## amorphous InGaZnO4, O atom (bonded to 1 In, 2 Ga and 1 Zn; 3.64 Å from the defect) at interstitial H (charge -1; as a hydroxyl; nearest metals Ga at 2.5 Å, In at 2.7 Å, In at 2.9 Å, In at 2.9 Å and Zn at 3.0 Å)
DFT (r2SCAN) results
remark: such values missed their lab check; a learned potential made the glass; it may ionize in a larger cell; metals trap two of the electrons, and in HSE06 such forms are almost never as stable as charge +1; includes a lasting rearrangement of the glass
C_Q(¹⁷O): 3.52 MHz
electric field gradient asymmetry parameter: 0.34

## In-Ga-Zn oxide (amorphous, 1:4:1 metal atomic ratio), O atom (bonded to 4 Ga; 2.78 Å from the defect) at an O vacancy (charge 0; the missing O was bonded to 3 Ga; nearest metals Ga at 1.6 Å, Ga at 1.7 Å, Ga at 2.4 Å, Ga at 2.8 Å and Ga at 3.2 Å)
DFT (r2SCAN) results
remark: such values missed their lab check; a learned potential made the glass
C_Q(¹⁷O): -2.56 MHz
electric field gradient asymmetry parameter: 0.45

## amorphous In-Ga oxide (In:Ga = 1:5), O atom (bonded to 1 In and 2 Ga; 3.34 Å from the defect) at an O vacancy (charge +2; the missing O was bonded to 3 Ga; nearest metals Ga at 2.1 Å, Ga at 2.6 Å, Ga at 2.7 Å, Ga at 3.1 Å and Ga at 3.4 Å)
LAK on r2SCAN geometries results
remark: such values missed their lab check; a learned potential made the glass; includes a lasting rearrangement of the glass
C_Q(¹⁷O): 4.53 MHz

## In-Ga-Zn oxide (amorphous, 1:3:2 metal atomic ratio), O atom (bonded to 1 In and 2 Ga; 3.34 Å from the defect) at interstitial H (charge -1; as a hydroxyl; nearest metals Zn at 2.4 Å, In at 2.7 Å, Ga at 2.7 Å, Zn at 2.7 Å and In at 2.8 Å)
HSE06 on r2SCAN geometries results
remark: such values missed their lab check; a learned potential made the glass; metals trap two of the electrons, and in HSE06 such forms are almost never as stable as charge +1; includes a lasting rearrangement of the glass
C_Q(¹⁷O): 4.06 MHz

## In-Ga-Zn oxide (amorphous, 2:2:1 metal atomic ratio), O atom (bonded to 3 In and 1 Ga; to 2 In and 1 Ga without the defect; 3.78 Å from the defect) at interstitial H (charge -1; as a hydroxyl; nearest metals In at 2.6 Å, In at 2.6 Å, In at 2.7 Å, Ga at 2.8 Å and In at 2.8 Å)
HSE06 on r2SCAN geometries results
remark: such values missed their lab check; a learned potential made the glass; it may ionize in a larger cell; metals trap two of the electrons, and in HSE06 such forms are almost never as stable as charge +1; the sign means little, as η is near 1
C_Q(¹⁷O): 3.89 MHz

## amorphous Ga2O3, O atom (bonded to 3 Ga; 3.64 Å from the defect) at interstitial H (charge -1; as a hydroxyl; nearest metals Ga at 2.4 Å, Ga at 2.7 Å, Ga at 2.8 Å, Ga at 2.9 Å and Ga at 3.1 Å)
LAK on r2SCAN geometries results
remark: such values missed their lab check; a learned potential made the glass; metals trap two of the electrons, and in HSE06 such forms are almost never as stable as charge +1
C_Q(¹⁷O): 5.85 MHz

## In-Ga-Zn oxide (amorphous, 2:1:2 metal atomic ratio), O atom (bonded to 3 In and 1 Zn; 3.50 Å from the defect) at interstitial H (charge -1; as H on metal; nearest metals In at 1.8 Å, Zn at 1.8 Å, In at 3.0 Å, Zn at 3.1 Å and Zn at 3.2 Å)
DFT (r2SCAN) results
remark: such values missed their lab check; a learned potential made the glass; usually not the lowest form at this charge
C_Q(¹⁷O): -2.17 MHz
electric field gradient asymmetry parameter: 0.65

## amorphous In-Ga-Zn oxide (In:Ga:Zn = 3:1:2), O atom (bonded to 1 In, 1 Ga and 2 Zn; 2.50 Å from the defect) at an O vacancy holding two H (charge 0; as two H on metals; the missing O was bonded to 1 In, 1 Ga and 2 Zn; nearest metals Zn at 1.9 Å, Ga at 1.9 Å, Zn at 2.2 Å, In at 2.8 Å and Ga at 3.4 Å)
LAK on r2SCAN geometries results
remark: such values missed their lab check; a learned potential made the glass
C_Q(¹⁷O): -2.03 MHz

## In-Ga-Zn oxide (amorphous, 5:1:3 metal atomic ratio), O atom (bonded to 1 In, 1 Ga and 1 Zn; 2.85 Å from the defect) at an O vacancy holding one H (charge -1; as H on metal; the missing O was bonded to 2 In, 1 Ga and 1 Zn; nearest metals Ga at 2.0 Å, In at 2.2 Å, In at 2.2 Å, Zn at 2.3 Å and In at 3.4 Å)
HSE06 on r2SCAN geometries results
remark: such values missed their lab check; a learned potential made the glass; it may ionize in a larger cell; metals trap two of the electrons, and in HSE06 such forms are almost never as stable as charge +1
C_Q(¹⁷O): 5.26 MHz

## a-In-Ga-O (cation ratio In:Ga = 3:1), O atom (bonded to 3 In and 1 Ga at 1.90 to 2.49 Å), quenched structure 2, no defects
DFT (r2SCAN) results
remark: such values missed their lab check; a learned potential made the glass; the sign means little, as η is near 1
C_Q(¹⁷O): -2.38 MHz
electric field gradient asymmetry parameter: 0.97

## amorphous In-Ga-Zn oxide (In:Ga:Zn = 10:1:1), O atom (bonded to 3 In and 1 Zn at 2.09 to 2.31 Å), defect-free, quenched sample 4
r2SCAN with semicore states results
remark: such values missed their lab check; a learned potential made the glass
C_Q(¹⁷O): 3.23 MHz

## In-Ga-Zn oxide (amorphous, 1:1:4 metal atomic ratio), O atom (bonded to 1 In and 3 Zn; 3.04 Å from the defect) at an O vacancy holding one H (charge -1; as H on metal; the missing O was bonded to 4 Zn; nearest metals Zn at 1.1 Å, Zn at 1.6 Å, Zn at 2.2 Å, Zn at 3.2 Å and Zn at 3.3 Å)
LAK on r2SCAN geometries results
remark: such values missed their lab check; a learned potential made the glass; metals trap two of the electrons, and in HSE06 such forms are almost never as stable as charge +1; includes a lasting rearrangement of the glass
C_Q(¹⁷O): 2.57 MHz

## amorphous In2O3, O atom (bonded to 3 In; to 4 In without the defect; 1.86 Å from the defect) at an O vacancy (charge +2; the missing O was bonded to 4 In; nearest metals In at 2.1 Å, In at 2.2 Å, In at 2.3 Å, In at 2.7 Å and In at 3.5 Å)
HSE06 on r2SCAN geometries results
remark: such values missed their lab check; a learned potential made the glass; the structure isn't a minimum in HSE06; includes a lasting rearrangement of the glass
C_Q(¹⁷O): 6.72 MHz

## a-In-Ga-O (cation ratio In:Ga = 1:2), O atom (bonded to 2 In and 2 Ga; 3.70 Å from the defect) at interstitial H (charge -1; as a hydroxyl; nearest metals Ga at 2.5 Å, In at 2.6 Å, Ga at 2.7 Å, In at 2.7 Å and In at 3.5 Å)
DFT (r2SCAN) results
remark: such values missed their lab check; a learned potential made the glass; metals trap two of the electrons, and in HSE06 such forms are almost never as stable as charge +1; includes a lasting rearrangement of the glass
C_Q(¹⁷O): 3.01 MHz
electric field gradient asymmetry parameter: 0.47

## a-In-Zn-O (cation ratio In:Zn = 1:3), O atom (bonded to 4 Zn; 3.68 Å from the defect) at interstitial H (charge -1; as H on metal; nearest metals Zn at 1.7 Å, Zn at 1.8 Å, In at 2.7 Å, Zn at 2.7 Å and Zn at 2.9 Å)
HSE06 on r2SCAN geometries results
remark: such values missed their lab check; a learned potential made the glass; usually not the lowest form at this charge
C_Q(¹⁷O): 3.35 MHz

## In-Ga-Zn oxide (amorphous, 2:1:1 metal atomic ratio), O atom (bonded to 4 In; to 3 In without the defect; 2.98 Å from the defect) at an O vacancy holding two H (charge +2; as one H on metal and a hydroxyl; the missing O was bonded to 3 In; nearest metals In at 1.9 Å, In at 2.1 Å, In at 2.3 Å, In at 3.1 Å and Ga at 3.3 Å)
DFT (r2SCAN) results
remark: such values missed their lab check; a learned potential made the glass
C_Q(¹⁷O): 3.49 MHz
electric field gradient asymmetry parameter: 0.48

## amorphous In-Ga-Zn oxide (In:Ga:Zn = 1:1:2), O atom (bonded to 1 Ga and 3 Zn; to 1 Ga and 2 Zn without the defect; 2.58 Å from the defect) at an O vacancy (charge +2; the missing O was bonded to 1 In, 1 Ga and 2 Zn; nearest metals Zn at 1.8 Å, In at 2.3 Å, Zn at 2.5 Å, Zn at 3.0 Å and Ga at 3.1 Å)
HSE06 on r2SCAN geometries results
remark: such values missed their lab check; a learned potential made the glass; includes a lasting rearrangement of the glass; the sign means little, as η is near 1
C_Q(¹⁷O): -1.21 MHz

## In-Ga-Zn oxide (amorphous, 2:1:3 metal atomic ratio), O atom (bonded to 1 In and 3 Zn; 3.40 Å from the defect) at interstitial H (charge -1; as a hydroxyl; nearest metals Zn at 2.5 Å, Zn at 2.5 Å, Zn at 2.6 Å, In at 2.7 Å and In at 2.7 Å)
HSE06 on r2SCAN geometries results
remark: such values missed their lab check; a learned potential made the glass; metals trap two of the electrons, and in HSE06 such forms are almost never as stable as charge +1; includes a lasting rearrangement of the glass; the sign means little, as η is near 1
C_Q(¹⁷O): -2.98 MHz

## In-Ga-Zn oxide (amorphous, 1:3:6 metal atomic ratio), O atom (bonded to 1 Ga and 2 Zn; 3.84 Å from the defect) at an O vacancy (charge +2; the missing O was bonded to 1 Ga and 2 Zn; nearest metals Zn at 1.9 Å, Ga at 2.4 Å, Zn at 2.5 Å, Ga at 2.8 Å and Zn at 3.6 Å)
DFT (r2SCAN) results
remark: such values missed their lab check; a learned potential made the glass
C_Q(¹⁷O): 4.54 MHz
electric field gradient asymmetry parameter: 0.73

## a-In-Ga-O (cation ratio In:Ga = 2:1), O atom (bonded to 4 In; 2.86 Å from the defect) at interstitial H (charge -1; as a hydroxyl; nearest metals In at 2.5 Å, Ga at 2.5 Å, In at 2.6 Å, In at 2.6 Å and In at 2.9 Å)
DFT (r2SCAN) results
remark: such values missed their lab check; a learned potential made the glass; it may ionize in a larger cell; metals trap two of the electrons, and in HSE06 such forms are almost never as stable as charge +1; includes a lasting rearrangement of the glass
C_Q(¹⁷O): -2.80 MHz
electric field gradient asymmetry parameter: 0.69

## In-Ga-Zn oxide (amorphous, 2:3:1 metal atomic ratio), O atom (bonded to 1 In and 2 Ga; 3.12 Å from the defect) at an O vacancy holding one H (charge +1; as H on metal; the missing O was bonded to 1 In and 2 Ga; nearest metals Ga at 1.8 Å, In at 2.2 Å, Ga at 2.9 Å, Ga at 3.4 Å and Ga at 3.6 Å)
HSE06 on r2SCAN geometries results
remark: such values missed their lab check; a learned potential made the glass; includes a lasting rearrangement of the glass
C_Q(¹⁷O): 6.63 MHz

## amorphous Ga-Zn oxide (Ga:Zn = 1:1), O atom (bonded to 1 Ga and 3 Zn; 3.20 Å from the defect) at an O vacancy holding two H (charge 0; as two H on metals; the missing O was bonded to 2 Ga and 2 Zn; nearest metals Ga at 1.9 Å, Zn at 2.3 Å, Zn at 2.7 Å, Zn at 3.0 Å and Ga at 3.0 Å)
DFT (r2SCAN) results
remark: such values missed their lab check; a learned potential made the glass
C_Q(¹⁷O): 1.85 MHz
electric field gradient asymmetry parameter: 0.82

## a-In-Zn-O (cation ratio In:Zn = 1:1), O atom (bonded to 1 In and 2 Zn; 3.49 Å from the defect) at interstitial H (charge -1; as a hydroxyl; nearest metals Zn at 2.5 Å, Zn at 2.6 Å, Zn at 2.7 Å, In at 2.8 Å and Zn at 3.0 Å)
DFT (r2SCAN) results
remark: such values missed their lab check; a learned potential made the glass; it may ionize in a larger cell; metals trap two of the electrons, and in HSE06 such forms are almost never as stable as charge +1; includes a lasting rearrangement of the glass
C_Q(¹⁷O): 5.58 MHz
electric field gradient asymmetry parameter: 0.22

## a-In-Ga-O (cation ratio In:Ga = 1:1), O atom (bonded to 2 In and 1 Ga; 3.02 Å from the defect) at interstitial H (charge -1; as a hydroxyl; nearest metals In at 2.4 Å, Ga at 2.5 Å, In at 2.5 Å, In at 2.7 Å and Ga at 3.0 Å)
HSE06 on r2SCAN geometries results
remark: such values missed their lab check; a learned potential made the glass; metals trap two of the electrons, and in HSE06 such forms are almost never as stable as charge +1; includes a lasting rearrangement of the glass
C_Q(¹⁷O): 4.56 MHz